Relaxed structures from a DFT study of these cases:
- interstitial O in TiTaN2 (I41/amd)
- a neutral N vacancy in TiTaN2 (I41/amd)
- O trapped at a vacancy of N in TiTaN2 (I41/amd)
- a neutral Ta vacancy in TiTaN2 (I41/amd); reconstructed, with one Ti atom moved from its own site to a site of Ta
- O trapped at a vacancy of Ta in TiTaN2 (I41/amd)
- a neutral Ti vacancy in TiTaN2 (I41/amd)
- O trapped at a vacancy of Ti in TiTaN2 (I41/amd)
- O migration by the interstitial mechanism in TiTaN2 (I41/amd); on the way O takes a site of N and pushes that atom out

They can include metastable forms, forms that only their symmetry keeps from distorting, and reference structures, such as a clean host or a free molecule. Many lattices were held, and may come from another functional. Learned potentials proposed many of the starting structures, and made any amorphous part.

A supercell (64 N, 1 O, 32 Ta and 32 Ti atoms), relaxed in r2SCAN:
129
Lattice="-8.6537 -8.6537 0 8.6537 -8.6537 0 0 -8.6537 8.6664" pbc="T T T"
N 0.011 -15.16 0.034
Ta -2.136 -15.072 0.04
Ta -6.493 -10.824 0.032
Ta -2.181 -10.79 0.025
N 0.005 -10.814 0.024
N -6.457 -8.656 0.007
Ti -4.276 -8.628 0.015
Ti -0.014 -8.631 0.027
Ta -2.16 -6.576 0.011
N -4.327 -6.465 0.011
N 0.009 -6.47 0.002
Ta 2.183 -6.482 0.04
N 4.349 -6.534 0.012
Ti 4.334 -4.38 0.027
Ti 0.002 -4.303 0.02
Ti 0.013 -0.047 0.025
Ta 6.518 -10.862 0.12
N 4.354 -10.82 0.071
Ta -2.14 -8.606 2.049
N 0.009 -17.309 2.142
Ti -4.322 -15.088 2.143
Ta -2.131 -13.05 2.132
N 0.014 -12.965 2.133
N -4.301 -12.938 2.15
Ti 0.015 -10.771 2.141
Ti 4.374 -10.833 2.146
N -4.302 -8.654 2.095
Ta 6.477 -8.682 2.142
Ta 2.158 -8.644 2.129
Ti 0.006 -6.51 2.145
Ta 2.183 -4.336 2.135
Ti -0.018 -2.183 2.141
Ta 2.19 -17.309 2.216
N -2.167 -15.199 2.213
Ti -0.013 -15.134 2.176
N 2.158 -15.146 2.166
Ta 2.159 -12.979 2.188
N 4.327 -13 2.163
Ta 6.492 -12.893 2.152
N -6.508 -10.823 2.195
Ti -4.348 -10.784 2.186
N -2.167 -10.827 2.184
N 2.196 -10.813 2.167
N 0.002 -8.644 2.195
N 4.319 -8.641 2.172
Ti -4.325 -6.527 2.185
N 2.171 -6.488 2.229
N -2.16 -6.407 2.169
N 0.009 -4.344 2.166
N 6.511 -10.768 2.299
N -2.337 -8.324 4.078
Ti -2.167 -10.985 4.208
N 0.179 -10.932 4.197
N 4.336 -10.778 4.245
N -0.003 -19.452 4.322
N -2.15 -17.305 4.343
Ta 0.045 -17.274 4.313
Ta 4.266 -17.285 4.26
N -4.323 -15.155 4.277
N 0 -15.161 4.292
Ti 2.158 -15.162 4.309
Ti -2.155 -15.094 4.335
N 4.314 -15.097 4.311
Ti 6.503 -15.044 4.334
Ta -4.356 -12.999 4.334
Ta -0.002 -13.035 4.344
Ti -6.442 -10.778 4.287
N 2.109 -8.671 4.33
N -0.002 -6.519 4.3
Ta -4.347 -17.298 4.402
N 2.139 -17.302 4.424
Ti -6.491 -15.146 4.362
Ta -8.622 -12.981 4.36
N -6.488 -12.959 4.355
N -2.179 -13 4.352
N 2.167 -13.01 4.358
Ta 4.334 -12.933 4.382
N 6.51 -12.936 4.353
Ti 2.256 -10.858 4.357
Ti 6.42 -10.856 4.352
N -4.263 -10.802 4.362
Ta -0.033 -8.664 4.364
O -1.351 -9.733 5.415
N 2.143 -19.476 6.414
Ta 4.306 -10.828 6.431
Ta 0.006 -23.736 6.49
N -0.007 -21.611 6.546
Ti 2.15 -21.623 6.527
N -2.149 -19.472 6.492
Ta 0.049 -19.502 6.52
Ti -6.4 -17.266 6.484
Ti -2.236 -17.265 6.485
N -0.005 -17.327 6.513
Ti 2.212 -17.34 6.542
N 4.39 -17.317 6.473
Ta -4.319 -15.189 6.461
N -2.147 -15.186 6.476
N 2.164 -15.158 6.484
N -6.483 -15.117 6.471
Ta 0.026 -15.147 6.478
Ta 4.301 -15.125 6.489
N 6.482 -15.126 6.489
Ti -2.145 -13.08 6.511
N -4.342 -13.022 6.516
N 0.003 -12.953 6.532
Ti 2.17 -12.972 6.471
Ti 6.492 -13.028 6.495
Ta -0.037 -10.805 6.467
N 2.107 -10.796 6.504
Ta 4.268 -19.486 6.574
N -4.319 -17.347 6.585
Ti 6.485 -17.144 6.63
N 4.331 -12.971 6.566
N 0.176 -8.535 6.636
N -2.336 -11.143 6.753
N -2.14 -17.356 8.537
N -2.165 -21.579 8.623
Ti 4.327 -21.596 8.65
Ta 2.188 -19.467 8.626
N 2.145 -17.301 8.632
Ta -6.495 -15.142 8.641
N 2.169 -12.983 8.611
N 0.006 -10.826 8.639
Ti -0.009 -21.645 8.66
N 2.16 -21.628 8.665
N -4.336 -19.479 8.663
Ti 4.301 -17.349 8.651
N 6.484 -17.294 8.65
N -2.162 -13.061 8.663

A supercell (64 N, 1 O, 32 Ta and 32 Ti atoms), relaxed in r2SCAN:
129
Lattice="-8.6537 -8.6537 0 8.6537 -8.6537 0 0 -8.6537 8.6664" pbc="T T T"
N -0.008 -15.176 0.047
Ta -2.15 -15.075 0.019
N -4.34 -10.821 0.005
Ta -2.196 -10.787 0.033
N -0.001 -10.824 0.022
Ti -8.638 -8.703 0.041
N 6.481 -8.655 0.029
N -6.454 -8.648 0.022
Ti -4.263 -8.617 0.009
Ti -0.03 -8.631 0.048
Ta -2.164 -6.574 0.012
N -4.34 -6.457 0.011
N 4.349 -6.538 0.002
Ti 4.343 -4.382 0.03
Ti -0.013 -4.286 0.003
Ta 2.159 -2.18 0
Ta 6.54 -10.891 0.136
N 4.371 -10.823 0.056
Ta 2.191 -6.503 0.052
Ta -2.167 -8.6 1.978
Ti -4.361 -15.081 2.142
Ta -2.12 -13.037 2.138
N 0.013 -12.978 2.132
N -4.287 -12.942 2.134
Ta 6.488 -12.892 2.127
Ti 0.035 -10.779 2.134
Ti 4.362 -10.825 2.133
N -4.313 -8.658 2.098
Ta 2.162 -8.657 2.104
Ti 0.004 -6.479 2.144
Ti -0.046 -2.19 2.148
N 0.013 -17.32 2.156
Ta 2.197 -17.305 2.226
N -2.185 -15.181 2.203
Ti -0.013 -15.148 2.167
N 2.158 -15.148 2.165
Ta -6.459 -12.988 2.171
Ta 2.146 -12.987 2.151
N 4.319 -12.993 2.173
N -6.527 -10.818 2.168
Ti -4.358 -10.799 2.191
N -2.157 -10.806 2.207
N 2.21 -10.822 2.19
Ta 6.479 -8.664 2.16
N -0.022 -8.635 2.198
N 4.319 -8.634 2.168
Ti -4.319 -6.517 2.179
N 2.151 -6.494 2.234
N -2.157 -6.403 2.164
N 0.013 -4.336 2.157
N 6.487 -10.757 2.302
O -2.49 -8.215 3.956
N 0.217 -10.947 4.172
N 4.344 -10.788 4.25
N -0.003 -19.46 4.333
Ta 0.006 -17.262 4.327
Ta 4.17 -17.303 4.269
Ti 2.157 -15.167 4.313
Ti -6.504 -15.122 4.348
N -4.322 -15.144 4.286
Ti -2.132 -15.104 4.34
N 0.015 -15.144 4.273
N 4.288 -15.113 4.3
Ti 6.456 -14.969 4.341
Ta -4.375 -12.988 4.307
N 2.164 -13.016 4.337
N 6.518 -12.91 4.341
Ti -2.151 -11.009 4.255
Ti 6.424 -10.863 4.346
Ti -6.43 -10.774 4.266
Ta 0.103 -8.665 4.332
N 2.177 -8.665 4.329
N -0.041 -6.547 4.317
Ta -4.33 -17.293 4.397
N -2.155 -17.312 4.351
N 2.075 -17.312 4.431
Ta -8.621 -13.017 4.353
N -2.199 -13.031 4.364
Ta -0.015 -13.027 4.352
Ta 4.333 -12.951 4.397
N -6.5 -12.943 4.375
Ti 2.269 -10.871 4.403
N -4.248 -10.8 4.357
N -1.364 -9.605 5.257
N 2.142 -19.477 6.429
Ta 4.322 -10.83 6.444
Ta -0.129 -10.729 6.382
Ta 0.025 -23.724 6.511
Ti 2.129 -21.658 6.521
N -0.035 -21.597 6.536
N -2.142 -19.473 6.493
Ta 0.054 -19.501 6.527
Ti -6.42 -17.318 6.516
Ti -2.237 -17.258 6.463
N -0.005 -17.337 6.524
Ti 2.215 -17.301 6.521
N 4.396 -17.3 6.47
N -6.463 -15.155 6.458
Ta -4.311 -15.19 6.471
N -2.158 -15.157 6.481
Ta -0.004 -15.169 6.456
N 6.502 -15.201 6.474
N 2.15 -15.132 6.494
Ta 4.308 -15.107 6.471
N -4.342 -13.013 6.501
Ti -2.135 -13.045 6.525
Ti 6.463 -13.047 6.49
N 0.011 -12.94 6.523
Ti 2.185 -12.948 6.483
N 2.089 -10.805 6.503
Ta 4.258 -19.472 6.559
N -4.333 -17.347 6.579
N 4.325 -12.963 6.584
Ti 6.497 -17.274 6.677
N -2.318 -11.052 6.726
N 0.18 -8.52 6.659
N -2.131 -17.358 8.496
Ta 2.138 -23.769 8.636
N -2.159 -21.574 8.624
N 2.16 -21.606 8.64
Ti 4.323 -21.591 8.65
N 2.127 -17.301 8.604
N -2.171 -13.066 8.64
N 2.166 -12.999 8.641
N 0.016 -10.816 8.606
Ti -0.006 -21.666 8.655
Ta 2.193 -19.451 8.651
Ti 4.288 -17.36 8.653
N 0.011 -15.118 8.654

A supercell (63 N, 1 O, 32 Ta and 32 Ti atoms), relaxed in r2SCAN:
128
Lattice="-8.6537 -8.6537 0 8.6537 -8.6537 0 0 -8.6537 8.6664" pbc="T T T"
Ti -0.029 -17.152 0.003
N 0.011 -15.069 0.016
Ta 6.348 -10.855 0.002
Ta -6.346 -10.786 0
N -4.271 -10.837 0.024
Ta -2.15 -10.801 0.001
N -0.008 -10.819 0.034
Ta 2.135 -10.828 -0.001
N 4.258 -10.791 0.033
N -0.004 -6.565 0.021
Ta 6.497 -6.551 0.013
N -4.324 -6.476 0.004
N 4.329 -6.504 0.025
Ta 2.161 -6.421 0.011
N 0.015 -17.368 2.096
Ta -2.148 -17.245 2.134
N -4.326 -12.953 2.146
Ta -2.157 -12.961 2.135
N 4.319 -13.013 2.128
Ti 0.006 -10.816 2.127
Ta 2.153 -8.685 2.133
N -4.317 -8.633 2.106
Ti 4.326 -6.482 2.135
Ta 2.159 -4.389 2.143
N -0.002 -4.271 2.086
Ta 2.174 -17.285 2.167
Ti -0.012 -15.212 2.165
N -2.168 -15.095 2.204
N 2.156 -15.103 2.177
N 0.002 -13.003 2.161
Ta 2.158 -12.928 2.151
Ti 4.365 -10.86 2.163
N -6.513 -10.838 2.158
Ti -4.353 -10.764 2.191
N -2.172 -10.834 2.202
N 2.182 -10.803 2.203
N 6.515 -10.789 2.163
Ta -2.162 -8.701 2.159
N 4.329 -8.667 2.162
N -0.005 -8.631 2.161
Ti -4.331 -6.509 2.182
N -2.158 -6.522 2.173
N 2.168 -6.546 2.198
Ti 0.013 -6.418 2.172
Ta -2.164 -4.338 2.168
Ti -0.004 -19.477 2.311
N 0.004 -10.826 4.215
N -2.154 -17.332 4.34
Ta 0.004 -17.287 4.285
Ti -2.169 -15.165 4.344
Ti 2.151 -15.168 4.311
Ti -6.476 -15.117 4.336
N -4.323 -15.14 4.262
N -0.008 -15.133 4.3
N 4.326 -15.145 4.323
N -2.166 -12.977 4.335
N 2.179 -12.999 4.343
Ta 4.344 -12.967 4.328
Ti -6.488 -10.793 4.286
N -4.31 -10.841 4.318
N 4.314 -10.791 4.293
Ti 6.486 -10.85 4.292
Ta -4.339 -8.67 4.295
N 2.163 -8.652 4.33
N -2.178 -8.631 4.35
Ti -2.151 -6.468 4.307
N 0.011 -6.504 4.303
Ta -0.006 -4.339 4.28
N 0.001 -19.467 4.367
Ta -4.313 -17.274 4.379
N 2.159 -17.308 4.376
N -6.504 -12.956 4.351
Ta -4.345 -13.006 4.353
Ta 0.012 -12.985 4.379
N 6.498 -12.985 4.374
Ti -2.125 -10.794 4.356
Ti 2.133 -10.834 4.362
Ta -0.013 -8.663 4.378
Ta -0.005 -10.806 6.343
N 0.003 -21.653 6.485
Ti -2.181 -21.615 6.519
Ti 2.187 -21.606 6.507
N -2.158 -19.469 6.458
Ta 0.01 -19.472 6.528
N 2.173 -19.472 6.455
Ti -6.489 -17.277 6.481
Ti -2.197 -17.325 6.494
N -0.011 -17.286 6.487
Ti 2.168 -17.337 6.525
N 4.345 -17.302 6.494
Ta -4.328 -15.158 6.456
N -2.158 -15.168 6.474
N 2.17 -15.178 6.471
N -6.498 -15.113 6.473
Ta 0.011 -15.097 6.486
Ta 4.328 -15.13 6.516
N 6.484 -15.118 6.471
N -4.31 -12.989 6.531
Ti -2.143 -13.009 6.488
Ti 2.131 -13.019 6.487
N 4.306 -12.974 6.516
Ta -4.318 -10.815 6.5
N -2.153 -10.814 6.494
N 2.151 -10.82 6.497
Ta 4.327 -10.824 6.47
Ti -2.122 -8.616 6.494
Ta -0.011 -6.533 6.484
N -4.341 -17.319 6.555
N -0.006 -12.929 6.568
N 0.021 -8.691 6.573
N -2.176 -21.656 8.634
N 2.176 -21.666 8.639
Ti -0.004 -21.603 8.647
N 6.505 -17.378 8.62
N -6.53 -17.341 8.635
N -2.169 -17.276 8.638
Ti 0.011 -17.342 8.645
N 2.182 -17.279 8.636
Ti 4.361 -17.287 8.647
Ti -4.29 -12.951 8.649
N -2.122 -12.957 8.638
Ti 4.3 -13.03 8.648
N 2.15 -12.908 8.623
O -0.002 -10.816 8.633
Ti -4.358 -17.301 8.657
Ta -6.477 -15.205 8.662
Ta -2.171 -15.09 8.658
Ti 0.024 -13.135 8.658

A supercell (64 N, 1 O, 31 Ta and 32 Ti atoms), relaxed in r2SCAN:
128
Lattice="-8.6537 -8.6537 0 8.6537 -8.6537 0 0 -8.6537 8.6664" pbc="T T T"
N -0.011 -15.17 0.012
Ti -4.271 -13.048 0.02
N -0.021 -10.782 0.029
N 4.413 -10.806 0.021
N -2.158 -8.679 0.005
Ti 4.308 -8.7 0.017
Ta 2.159 -6.551 0.043
N -4.326 -6.458 0.031
N 4.319 -6.541 0.012
N -2.167 -4.308 0.011
Ti 0.008 -4.324 0.037
Ta -2.167 -15.078 0.067
Ta -6.483 -10.809 0.051
N -4.341 -10.831 0.055
N 0.003 -6.454 0.057
Ti -2.007 -2.168 0.153
Ti -0.016 -0.191 0.173
O 7.93 -10.129 1.431
Ta -2.18 -13.009 2.149
N -4.366 -12.943 2.14
N -0.025 -12.891 2.059
Ti 4.179 -10.858 2.078
N -0.038 -8.68 2.142
N -4.363 -8.646 2.089
Ta 2.137 -8.563 2.091
Ti 4.316 -6.472 2.147
N -2.159 -15.247 2.195
N 2.178 -15.149 2.175
Ta 2.146 -12.963 2.162
N 4.323 -13.024 2.168
Ti 0.045 -10.865 2.21
N -6.487 -10.828 2.179
Ti -4.298 -10.764 2.195
N -2.139 -10.815 2.151
N 2.103 -10.754 2.171
Ta 6.627 -8.833 2.166
Ta -6.503 -8.733 2.189
N 4.371 -8.67 2.179
Ta -2.22 -8.618 2.216
Ti -4.339 -6.532 2.194
N -2.157 -6.464 2.17
Ti 0.034 -6.528 2.173
N 2.171 -6.413 2.236
N -0.025 -4.351 2.15
Ta -2.112 -4.293 2.169
Ta 2.076 -4.261 2.163
N 0.104 -16.947 2.28
Ti 0.021 -14.968 2.252
N 6.129 -10.94 2.324
N -0.006 -10.796 4.223
Ta 0 -21.493 4.326
Ti -2.125 -19.497 4.345
Ti 2.08 -19.459 4.251
N -0.022 -19.444 4.261
Ta 0.005 -17.405 4.335
N -2.173 -17.299 4.338
N 4.334 -15.163 4.319
N -4.349 -15.129 4.298
Ti -2.171 -15.079 4.263
Ti 2.179 -15.056 4.313
Ta -4.272 -13 4.312
Ta -0.045 -13.004 4.267
N 2.108 -12.946 4.339
N -4.364 -10.838 4.341
Ti -2.183 -10.767 4.302
Ti 2.173 -10.843 4.349
N 4.309 -10.806 4.328
Ta -4.283 -8.674 4.281
N 2.159 -8.693 4.296
Ti -2.161 -6.571 4.349
N -0.021 -6.403 4.268
Ta -4.352 -17.264 4.378
N 2.181 -17.271 4.379
N 0.007 -15.17 4.378
N -6.476 -12.983 4.358
Ta 4.269 -12.992 4.386
N 6.465 -13.023 4.353
N -2.156 -12.918 4.377
N -2.132 -8.674 4.39
Ta 0.015 -8.594 4.357
Ti 2.119 -6.548 4.364
N 2.168 -19.455 6.424
N -2.173 -15.106 6.412
Ti 2.205 -12.985 6.447
Ta -0.049 -10.787 6.35
Ta 0.009 -6.573 6.423
N -0.016 -21.68 6.499
Ti 2.155 -21.625 6.547
Ta -4.306 -19.496 6.515
Ta 0.031 -19.479 6.496
Ta 4.313 -19.465 6.55
N -2.132 -19.445 6.466
N -0.013 -17.304 6.51
Ti 2.177 -17.296 6.549
N 4.343 -17.282 6.496
Ti -2.205 -17.244 6.502
Ta -4.298 -15.213 6.5
N 6.496 -15.164 6.514
N -6.474 -15.123 6.476
Ta -0.044 -15.131 6.535
N 2.146 -15.148 6.493
Ta 4.33 -15.084 6.497
N -4.333 -13.008 6.503
N 0.01 -12.983 6.472
Ti 6.463 -12.989 6.489
N -2.178 -10.838 6.544
N 2.168 -10.815 6.484
Ti -2.144 -8.702 6.501
Ti 2.148 -8.637 6.467
N -4.357 -17.366 6.554
Ti -2.177 -12.975 6.574
N 4.331 -12.955 6.574
N 0.002 -8.681 6.612
N 0.143 -10.989 8.338
Ta 2.144 -23.772 8.645
N -2.135 -21.595 8.62
Ti -0.001 -21.604 8.604
Ti 4.295 -21.567 8.642
Ta -2.216 -19.482 8.627
Ta 2.166 -19.528 8.634
N 2.163 -17.377 8.614
Ti -4.344 -17.282 8.649
Ti 0.033 -17.234 8.631
Ta -2.15 -15.165 8.62
N 2.188 -13.006 8.635
N 2.142 -21.654 8.659
N -6.521 -17.288 8.653
N 6.471 -17.278 8.651

A supercell (64 N, 1 O, 31 Ta and 32 Ti atoms), relaxed in r2SCAN:
128
Lattice="-8.6537 -8.6537 0 8.6537 -8.6537 0 0 -8.6537 8.6664" pbc="T T T"
N -0.003 -15.193 0.007
Ti -4.312 -12.982 0.014
N -0.024 -10.782 0.018
Ta 2.111 -10.84 0.025
N 4.319 -10.804 0.02
N -2.13 -8.686 0.016
Ti 0.07 -8.57 0.014
Ta 2.131 -6.522 0.037
N 4.293 -6.488 0.013
N -0.032 -6.444 0.019
N -2.151 -4.339 0.006
Ta -2.173 -14.975 0.058
Ti 0.055 -12.972 0.053
N -4.214 -10.782 0.085
N -4.317 -6.428 0.05
O 7.201 -10.136 0.693
Ta 6.476 -8.843 1.995
N -4.317 -8.648 2.041
Ti -0.172 -2.181 1.962
N -4.321 -12.898 2.112
N -0.037 -12.946 2.115
Ti 4.327 -10.851 2.062
N -0.033 -8.665 2.136
Ta -2.179 -4.285 2.088
N 0.015 -17.299 2.175
N -2.158 -15.278 2.188
N 2.136 -15.154 2.177
Ti -4.271 -15.082 2.164
Ti -0.047 -15.09 2.17
Ta -6.46 -12.976 2.175
Ta -2.184 -13.03 2.177
Ta 2.127 -12.979 2.155
N 4.308 -13.018 2.185
N -6.522 -10.827 2.154
N -2.129 -10.812 2.164
Ti 0.06 -10.828 2.222
N 2.199 -10.799 2.209
Ta -6.445 -8.681 2.186
N 4.336 -8.656 2.167
Ta -2.203 -8.603 2.219
Ta 2.15 -8.628 2.153
Ti -4.353 -6.563 2.2
N -2.157 -6.453 2.172
Ti 0.048 -6.492 2.158
N 2.214 -6.478 2.207
N 0.003 -4.318 2.161
Ti -4.305 -10.735 2.257
N 6.339 -10.932 2.524
N -0.001 -19.46 4.202
Ta -4.316 -8.68 4.247
N -2.172 -17.314 4.289
N -0.001 -15.172 4.306
N 4.332 -15.159 4.307
N -4.332 -15.138 4.311
Ti -2.161 -15.087 4.27
Ti 2.164 -15.14 4.334
Ta -4.308 -13.004 4.279
Ta 0.023 -13.018 4.266
N 6.477 -13.022 4.327
Ti -2.167 -10.794 4.287
N -0.008 -10.827 4.333
Ti 2.162 -10.825 4.337
N 4.315 -10.804 4.332
Ta 0.017 -8.64 4.321
Ti -2.161 -6.529 4.321
N -0.011 -6.462 4.288
Ti 2.132 -6.512 4.31
Ta -0.004 -21.589 4.414
Ti 2.119 -19.467 4.371
Ta -4.331 -17.265 4.393
Ta -0.011 -17.329 4.393
N 2.172 -17.307 4.351
N -6.481 -12.984 4.357
N 2.165 -12.981 4.358
Ta 4.31 -12.985 4.421
N -2.146 -12.945 4.402
N -4.342 -10.843 4.384
N -2.15 -8.666 4.415
N 2.169 -8.668 4.362
Ti -2.113 -19.509 4.485
N -2.168 -15.082 6.445
N 2.112 -10.805 6.425
Ti 2.097 -21.66 6.477
Ti -2.109 -21.629 6.459
Ta 0.051 -19.497 6.455
N 2.225 -19.469 6.51
N -2.153 -19.435 6.547
N -4.263 -17.363 6.531
Ti -6.429 -17.303 6.527
Ti 2.083 -17.284 6.452
N 4.3 -17.277 6.475
Ti -2.112 -17.242 6.508
N -6.493 -15.152 6.454
Ta -4.337 -15.191 6.509
Ta 0.004 -15.199 6.489
Ta -8.646 -15.116 6.475
N 2.17 -15.126 6.5
Ta 4.33 -15.068 6.479
N 6.492 -15.136 6.486
N -4.337 -12.993 6.497
N 0.018 -13.002 6.474
Ti 2.254 -12.954 6.505
Ta 4.288 -10.854 6.52
N -2.153 -10.819 6.481
Ta -0.094 -10.822 6.514
N 0 -8.643 6.528
N -0.008 -21.629 6.614
N -0.015 -17.362 6.586
N 4.409 -12.958 6.591
Ti -2.17 -12.905 6.636
Ta -4.222 -10.812 6.592
Ti -2.187 -8.73 6.553
N 6.341 -16.983 8.533
N 0.333 -10.972 8.538
N 2.222 -21.642 8.621
N -2.124 -21.536 8.635
Ta -6.308 -19.463 8.584
Ta -2.169 -19.479 8.645
N 2.207 -17.338 8.612
Ti -4.319 -17.249 8.599
Ta -6.458 -15.145 8.647
Ti -0.072 -12.962 8.627
N 2.171 -13.004 8.647
Ti 4.422 -21.521 8.661
Ti 4.348 -17.397 8.654
N -6.553 -17.315 8.664
Ta -2.184 -15.203 8.653
Ti -0.183 -8.845 8.658

A supercell (64 N, 1 O, 31 Ta and 32 Ti atoms), relaxed in r2SCAN:
128
Lattice="-8.6537 -8.6537 0 8.6537 -8.6537 0 0 -8.6537 8.6664" pbc="T T T"
Ta -2.024 -15.286 0.025
N 4.322 -10.853 0.013
N -4.369 -10.818 0.027
Ta 2.12 -10.826 0.004
Ta -6.539 -10.723 0.001
Ti 0.058 -8.676 0.021
Ti 4.165 -8.729 0.04
N -4.344 -6.48 0.01
N 4.404 -6.523 0.008
Ta -2.193 -6.43 0.047
Ta 2.175 -6.42 0.045
Ti -0.054 -4.357 0.008
Ti 4.267 -4.348 0.006
Ti -2.114 -2.161 0.039
N 0.119 -14.777 0.144
N 6.115 -8.799 0.122
N -0.048 -8.621 2.018
Ti -0.019 -2.103 2.041
Ta -2.09 -17.318 2.14
N -0.026 -17.305 2.139
Ta 2.046 -17.304 2.127
Ti 0.01 -15.194 2.147
N -4.315 -12.946 2.13
N -2.14 -10.823 2.137
Ti 4.292 -10.839 2.119
Ta 2.154 -8.659 2.132
N -4.407 -8.641 2.091
Ti -0.023 -6.483 2.146
Ti 4.244 -6.468 2.102
Ta 2.192 -4.4 2.128
Ta -2.171 -4.347 2.094
N -2.185 -15.137 2.184
N 2.191 -15.111 2.183
Ta -2.168 -12.969 2.168
N -0.009 -12.953 2.164
N 4.317 -13.002 2.171
Ta 2.147 -12.903 2.163
N -6.489 -10.843 2.187
Ti -4.277 -10.776 2.217
Ti 0.003 -10.771 2.175
N 2.148 -10.774 2.182
N 6.47 -10.832 2.197
Ta -2.226 -8.674 2.181
N 4.328 -8.652 2.203
Ti -4.255 -6.511 2.212
N -2.135 -6.513 2.204
N 2.104 -6.538 2.23
N 0.012 -4.302 2.172
N -0.018 -19.444 4.24
N -4.303 -15.128 4.242
Ta 0.001 -8.678 4.151
N -2.17 -17.319 4.332
N 2.195 -17.3 4.31
N 0 -15.19 4.251
N 4.31 -15.159 4.333
Ti -6.465 -15.128 4.346
Ti -2.142 -15.122 4.334
N -6.492 -12.977 4.339
Ta -4.321 -13.018 4.323
N 6.496 -13.023 4.33
N -4.338 -10.85 4.337
N -0.003 -10.855 4.324
Ti 2.176 -10.855 4.288
Ti -2.182 -10.768 4.27
N 4.32 -10.778 4.273
Ta -4.259 -8.688 4.261
N 2.171 -8.664 4.331
Ti -2.171 -6.534 4.296
Ta 0 -21.567 4.392
Ti 2.156 -19.469 4.367
Ta -0.001 -17.334 4.365
Ta -4.339 -17.241 4.394
Ti 2.138 -15.129 4.36
Ta -0.002 -13.028 4.364
N 2.166 -12.989 4.352
Ta 4.339 -12.964 4.392
N -2.163 -12.947 4.385
Ti 6.459 -10.864 4.386
N -2.127 -8.651 4.447
N 0.007 -6.49 4.385
N 0.147 -8.778 6.17
Ti 2.127 -17.311 6.419
Ta -4.328 -15.192 6.442
Ta 0 -15.075 6.423
N -0.015 -21.746 6.54
Ti -2.137 -21.59 6.525
Ti 2.107 -21.567 6.498
Ta 0.025 -19.513 6.451
N -2.128 -19.444 6.476
N 2.182 -19.433 6.49
Ta 4.333 -19.445 6.519
Ti -2.224 -17.323 6.46
N -0.037 -17.294 6.538
N 4.36 -17.291 6.503
N 2.137 -15.18 6.508
N -6.502 -15.118 6.472
N -2.159 -15.144 6.505
Ta 4.284 -15.129 6.516
N 6.477 -15.142 6.481
N -4.348 -12.994 6.505
Ti -2.169 -12.953 6.541
Ti 2.213 -13.045 6.487
Ta 4.361 -10.872 6.463
N -2.165 -10.8 6.5
N 2.175 -10.845 6.463
N -4.346 -17.366 6.569
Ti -6.474 -17.308 6.556
N 4.362 -12.996 6.569
N 0.018 -12.944 6.551
Ta -0.009 -10.806 6.571
Ti 6.644 -17.323 6.709
Ta 0.01 -6.659 6.659
O 7.939 -16.62 7.983
N 2.222 -21.657 8.642
Ti 0.069 -21.47 8.626
Ta -2.221 -19.468 8.629
N -6.496 -17.298 8.646
N -2.151 -17.279 8.64
N 2.092 -17.268 8.581
N -0.011 -15.159 8.639
N -2.169 -12.919 8.609
N 2.11 -12.908 8.616
N -2.154 -21.691 8.664
N -0.062 -19.391 8.661
Ti -4.309 -17.297 8.661
Ta -6.492 -15.225 8.662
Ti -4.281 -12.953 8.663
N -0.025 -10.848 8.662
